Calculated properties

crystal	symmetry	system	theory	remark	result
two-atom system of uncharged Kr and Nb in free space	-	Kr → Nb (at rest), vs. E_lab, classical scattering on the repulsive part of V(r), lowest state found	scalar-relativistic r2SCAN	not checked against measurements	nuclear stopping cross-section Sn(E) at E = 190 eV 474 eV Å²; nuclear stopping cross-section Sn(E) at E = 571 eV 869 eV Å²; nuclear stopping cross-section Sn(E) at E = 1902 eV 1510 eV Å²; nuclear stopping cross-section Sn(E) at E = 5706 eV 2370 eV Å²
otherwise H-passivated Si(110) surface	-	reaction SiCl2(g) → SiCl2* (addition to dangling bonds; the Si atom bridges the two sites) at two bonded surface atoms (bare Ge and bare Ge), periodic surface cell, 1.25 nm²	r2SCAN+rVV10	-	length of the shorter of the two newly formed Si–Ge bonds in the product 2.36 Å; product Si–Ge distance for the longer of the two bonds formed in the reaction 2.37 Å
hexagonal Cu1 Sc1 Si1	P-62m, #189	after r2SCAN structural relaxation	LAK + Boltzmann transport with a constant mean free path	the same calculation in r2SCAN missed its lab check; so anisotropic that a polycrystal's value can lie far from the mean	ordinary Hall effect (OHE) coefficient in a weak a-axis magnetic field at 295 K (negative for electrons) -10.4 ×10⁻¹⁰ m³/C; normal Hall coefficient at 295 K in a weak magnetic field parallel to c (negative for n-type conduction) 20.9 ×10⁻¹⁰ m³/C; ordinary RH at 295 K (low-field limit, directional average, negative if electron-like) 0.007 ×10⁻¹⁰ m³/C
an adatom of Ni on free-standing monolayer 1T-PtS2	-	-	dielectric-dependent range-separated hybrid r2SCAN	such values missed their lab check	(+2/+1) level relative to the valence band maximum -0.08 eV; (+2/+1) level's depth below the conduction band minimum 3.24 eV; ε(+2/+1) − E_vac -7.35 eV
beta-Si3N4	-	nitrogen-site arsenic, ground-state configuration in each charge state	HSE06	not checked against measurements	relaxation volume in charge state 0 12.5 Å³; slope of the defect formation energy versus biaxial strain in the (001) plane (tensile positive) for charge state 0 -283 meV/%; dE_f/dε for uniaxial stress ∥ [100] (ε > 0 in tension, q = 0, min. over orientations) -220 meV/%; highest slope of formation energy vs. tensile strain among defect orientations, uniaxial stress along [100], charge 0 81 meV/%
reaction Ru(Me-amd)2(CO)2(g) + 5 CH3CH(CH3)OH(g) → Ru(s) + 5 CH3C(CH3)O(g) + 2 CH2CO(g) + 2 N2(g) + 6 CH4(g)	-	Me-amd: N,N'-dimethylacetamidinate	CCSD(T) with measured sublimation enthalpies	-	ΔH_298K for the reaction 0.22 eV
bare tungsten(110) versus amorphous SiO2, OH coverage 4.1 nm⁻²	-	initial uptake of tetrakis(dimethylamido)titanium with no inhibitor, precursor partial pressure 10 Pa	transition-state theory on r2SCAN+rVV10 (no better than guessing on published processes)	this method missed its lab check on sticking probabilities; first steps on ideal surfaces, not a film's selectivity; one patch of a glass that a learned potential made; the slab has a lower form; this approach missed its lab check on selectivity; uptake on SiO2 may be too high; uptake on W(110) may be too high	log10 of the ratio of the uptake rate on W(110) to that on SiO2 at 150 °C 0.0; log10 of the ratio of the uptake rate on W(110) to that on SiO2 at 250 °C 0.0; log10 of the ratio of the uptake rate on W(110) to that on SiO2 at 350 °C 0.6
monoclinic Hf1 O4 Zr1	Pc, #7	hydrogen at an interstitial site, polar orthorhombic phase, Hf and Zr in alternate (001) planes, charge 0, spin 1/2, about C1 symmetry, nucleus: Zr with 7 O at 2.03 to 2.29 Å, 3.55 Å from the atom with the most spin	HSE06	hardly checked against measurements for such a metal; this charge is never the stable one; much of the isotropic part may be the PAW potential's error; the isotropic part is numerically unsure by about 3 MHz; the orbital term is left out, and may be large; the isotropic part lacks core polarization	isotropic ⁹¹Zr HFCC -10.5 MHz
cubic N1 Zr1	Fm-3m, #225	nitrogen-site cobalt	optB86b-vdW on r2SCAN geometries	not checked against measurements	solution energy of Co relative to bulk Co and N2 5.16 eV
dissociative (e,2e) ionization of gas-phase Ru(CO)(PH3) to PH3⁺ and neutral Ru(CO)	-	-	PBE0-D3(BJ)//ωB97X-D3(BJ)	not checked against measurements; a ground state's spin is unsure	thermodynamic threshold energy at 0 K 11.07 eV
4H-SiC	P63mc	Zn on Si's site, 4H polytype, hexagonal (h) Si site, neutral, 2 unpaired electrons, 1e20 defects/cm³	r2SCAN + T-matrix and Boltzmann transport	this method missed its lab check; leaves out scattering by the defect's spin or reorientation; rough, as its electronic state depends on the k-points	phonon thermal conductivity normal to the c-axis at 300 K 179 W/mK; lattice thermal conductivity along the c axis at 300 K 160 W/mK
α-cristobalite SiO2(101) with 4.9 single silanols per nm², after adsorbing 1.2 HF per nm²	-	1.63 nm² cell	r2SCAN+rVV10	from a provisional projection	ICOHP(H-O), mean for added H bonded to 1 O -9.36 eV; mean BO(H–O) by ICOBI, added H bonded to 1 O 0.77
reaction Cu(Me-amd)* → Cu(CH3NC(CH3)NCH2)* + H* on Cu(111)	-	Me-amd: N,N'-dimethylacetamidinate	optB88-vdW//rev-vdW-DF2	this method puts whole depositions too far uphill	ΔE_rxn (species adsorbed separately) 0.71 eV
amorphous-phase LaAlO3	-	reaction La-O + NH3 → La-NH2 + H-O of one molecule with one La-O bond, at one 2.45 Å bond picked as typical, with the attacked La bonded to 6 O, and the leaving O to 1 Al and 3 La at angles of 99°, 112° and 121° to the bond, with the molecule beside it, before it reacts	r2SCAN+rVV10	a learned potential made the glass; other bonds change too	distance between the attacked La and the leaving O 2.52 Å; internuclear distance r between the attacked lanthanum and the nitrogen of the attacking molecule 2.58 Å; distance d(N–H) between the molecule's N and the H being transferred 1.03 Å; d(O_leaving–H_transferred) 2.56 Å
trisilylamine adsorbed on amorphous InGaZnO4 with 6.9 OH per nm²	-	coverage 0.86 per nm², reacted: split into Si3NH8 (on O) and H (on Ga), 1 Si-H bond opened	RPBE-D3//r2SCAN+rVV10	not checked against measurements; one small patch, and a learned potential made the glass; the surface is metastable, as it has a lower form; other products may be lower	E_ads for reactive adsorption from the gas phase (negative if exothermic) -1.93 eV
cubic Mo	Im-3m, #229	pair of Ti atoms, each substituting for Mo,, supercell with 108 lattice sites	r2SCAN	-	Ti–Ti interatomic distance (most energetically favourable geometry identified) 5.24 Å
MnP-type RhSi(011) slab with one I-for-Si substitution 2.6 Å from its Si-terminated surface	-	b < a < c setting	rev-vdW-DF2	this method missed its lab check on pure metals; reference state: a whole plane shifted sideways, so it may depend on the slab's size	E_seg (vs. equivalent site 4.2 Å deep, negative when this site is preferred) 0.49 eV
Be-substituted GaN (P63mc, Ga-site dopant fraction 2.78%, dopant concentration 1.2×10²¹ cm⁻³)	-	periodic charge-neutral doping, pristine r2SCAN lattice constants, SOC not included	r2SCAN	not checked against measurements	valence band maximum relative to the Fermi level in the undoped crystal with the same hole density and a uniform neutralising background 0.159 eV
bare Pt(111) surface	-	reaction MoCl5 → MoCl4* + Cl* at a full inhibitor layer of trimethoxy(propyl)silane (bound by Si(nPr)(OMe)3 → SiC6H15O3* + ½ H2; 1.8 per nm²), less one molecule per cell,, simulation cell cross-section 1.67 nm²	r2SCAN+rVV10	-	net Bader charge of the reacting Mo atom at the TS 1.68 e; net Bader charge of the reacting Cl atom at the TS -0.46 e
amorphous phase of In-Ga-Zn-O with 2:1:1 cation stoichiometry	-	O atom (bonded to 3 In and 1 Zn at 2.03 to 2.29 Å), non-defective cell, melt-quench realization 2	HSE06 on r2SCAN geometries	such values missed their lab check; a learned potential made the glass	¹⁷O QCC (C_Q) 2.16 MHz
Cl substituting for O in a stack of amorphous Al2O3 sandwiched between W(110) electrodes, with 6.2 nm⁻² of excess O	-	1.8 angstrom from the electrode's outer atomic plane at interface no. 1, bonding partners 1 Al and 3 W, 8.8×10¹³ per square centimetre	r2SCAN	one site in one model; the defect moves or rebonds away from this site	length of the shortest bond formed by the Cl atom, with W 2.37 Å
HfSiO4	I41/amd	vacancy of O, net spin 1 μB at charge +1 and 0 μB at charge 0	r2SCAN	one charge is never the lowest (negative U); such energies were too low in their lab check	Eem^vert (e⁻ capture, initial q = +1) 2.33 eV; vertical electron photoionization energy of the defect in charge state 0 5.10 eV; Eem for hole capture at q = 0 (vertical, if radiative) 0.90 eV; vertical excitation energy from the VBM to the defect level, initial charge state +1 3.66 eV
substitutional tungsten (W_Ga) with additional hydrogen near the a-HfO2/a-InGaZnO4 heterointerface	-	2.8 angstroms inside the InGaZnO4 (amorphous) from interface 1	HISS	one site in one model; shallow levels aren't counted; includes a wider rearrangement of the stack	most stable charge state over the full EF range of the a-InGaZnO4 bandgap 4 e
a CuInP2S6-type monolayer of CuInP2Se6	-	uniform polarization reversal at fixed lattice	PBEsol in Quantum ESPRESSO on VASP's geometries	not checked against measurements	switching barrier 56.94 meV per 10-atom cell